First-principles data

r2SCAN+rVV10 predicts that a film of TiRu(100) [Pm-3m] on TiN(100) [Fm-3m] has a work of separation of 4.82 J/m^2, a minimum interfacial distance of 2.06 Å and a contact potential difference Φ(TiRu) − Φ(TiN) of 1.12 eV.
r2SCAN+rVV10 gives Cd2Ge2As3P (C2) a volume per atom of 24.2 Å³ per atom.
r2SCAN+rVV10 with HSE06 band edges gives SrTiO3(100) [Pm-3m] with a CuSbS2(001) [Pnma] overlayer a valence band offset E_v(CuSbS2) − E_v(SrTiO3) of 0.360 eV and a conduction band offset E_c(CuSbS2) − E_c(SrTiO3) of -1.34 eV.
r2SCAN+rVV10 with HSE06 band edges predicts that CuInSe2(101) [I-42d] with an AgGaSe2(101) [I-42d] overlayer has a valence band offset E_v(AgGaSe2) − E_v(CuInSe2) of -0.325 eV and a conduction band offset E_c(AgGaSe2) − E_c(CuInSe2) of 0.322 eV.
r2SCAN+rVV10 predicts that a film of LaPd3(111) [Pm-3m] on B6P(0001) [R-3m] has a minimum interfacial distance of 2.33 Å and a dipole-induced potential shift at the interface of -0.941 eV.
r2SCAN+rVV10 gives a film of ZrSi2(010) [Cmcm] on SrCuAs(10-10) [P63/mmc] (remark: this method failed a lab check: work of separation) a work of separation of 1.80 J/m^2.
r2SCAN+rVV10 predicts that a film of ThOSe(001) [P4/nmm] on Ge(100) [Fd-3m] has a work of separation of 0.891 J/m^2, a minimum interfacial distance of 3.11 Å and a dipole-induced potential shift at the interface of 0.463 eV.
r2SCAN+rVV10 predicts that P63/mmc Ti2AlC(0001) on F-43m ZnSe(110), fit 2 has a minimum interfacial distance of 2.49 Å and a dipole-induced potential shift at the interface of 0.672 eV.
r2SCAN+rVV10 gives a film of BiO2(100) [C2/c] on GaN(11-20) [P63mc] a work of separation of 1.00 J/m^2, a minimum interfacial distance of 2.01 Å and a dipole-induced potential shift at the interface of -1.65 eV.
r2SCAN+rVV10 with HSE06 band edges gives a Sn(101) [I41/amd]/PbTi3O7(001) [P21/m] Schottky contact (remark: this method failed a lab check: a barrier's change between two metals on one substrate) an n-type barrier height of 0.776 eV and a p-type barrier height of 2.51 eV.
r2SCAN predicts that BaMg2O3 (P-3m1) has an E_f of -2.58 eV atom⁻¹.
r2SCAN+rVV10 with HSE06 band edges gives I4/mmm BaO2(001) on I4/mmm Ba4As2O(001), fit 2 a valence band offset E_v(BaO2) − E_v(Ba4As2O) of -2.20 eV and a conduction band offset E_c(BaO2) − E_c(Ba4As2O) of 0.520 eV.